At the DFT-PBE level, a 2H-zinc monosulfide(10-10) slab (thickness t = 16.7 Å) shows a surface energy of 0.38 J/m2. According to DFT-PBEsol, the (001) surface of sanmartinite (zinc tungsten oxide) (thickness t = 7.5 Å) (remark: doubtful: it includes the strain energy of another functional's geometry) has a surface energy of 1.32 J/m2. At the DFT-PBE level, the (100) surface of ZrCuSiAs (space group P4/nmm) (3.6 Å film) (remark: doubtful: it includes the strain energy of another functional's geometry) shows a surface energy of 1.43 J/m2. According to DFT-PBEsol, a niobium monohydride(001) slab (space group I4/mmm) (thickness t = 7.9 Å) has a surface energy of 2.69 J/m2. According to PET-OMAD-S (machine-learned potential), a hexagonal close-packed titanium(11-20) slab (thickness t = 5.9 Å) has a surface energy of 2.01 J/m2. In experiments on Ti (P63/mmc), the mean surface energy is 1.7 J/m². At the DFT-PBEsol level, an ordered Hf0.5Zr0.5Au2(100) slab (space group C2/m) (thickness t = 13.1 Å) shows a surface energy of 1.80 J/m2. At the DFT-PBE level, the (11-20) surface of LiAlPI (space group R3m) (4.2 Å film) (remark: doubtful: the cells may differ in a second way, such as a distortion that only some of them made, so their differences needn't come from the stated change) shows a surface energy of -0.31 J/m2. According to MACE-MPA-0 (machine-learned potential), a Li4GeSiS6(010) slab (space group Cm) (thickness t = 5.9 Å) has a surface energy of 0.29 J/m2. According to r2SCAN+rVV10, the (001) surface of TiGeSi (space group C2/c) (8.6 Å film) (remark: doubtful: it includes the strain energy of another functional's geometry) has a surface energy of 2.02 J/m2. At the DFT-PBE level, a CoAg(11-20) slab (space group P-6m2) (thickness t = 6.7 Å) (remark: doubtful: it includes the strain energy of another functional's geometry) shows a surface energy of 1.23 J/m2. At the DFT-PBE level, a TiIrO4(010) slab (space group Cmmm) (thickness t = 13.1 Å) shows a surface energy of 0.80 J/m2. According to DFT (r2SCAN), a HfWO4(010) slab (space group Cmmm) (thickness t = 10.5 Å) (remark: doubtful: it includes the strain energy of another functional's geometry) has a surface energy of 1.02 J/m2. At the DFT-PBE level, the (001) surface of rock-salt HfN (space group Fm-3m) (6.8 Å film) shows a surface energy of 1.45 J/m2. At the DFT (LDA) level, the (010) surface of Si2CGe (space group Cm) (8.6 Å film) (remark: doubtful: it includes the strain energy of another functional's geometry) shows a surface energy of 1.28 J/m2. At the DFT-PBE level, the (100) surface of FeTeS (space group Pmn21) (7.2 Å film) (remark: doubtful: it includes the strain energy of another functional's geometry) shows a surface energy of 0.91 J/m2. According to PET-MAD-S 1.6 (machine-learned potential), the (010) surface of TaNbP2 (space group Imm2) (6.7 Å film) has a surface energy of 2.76 J/m2.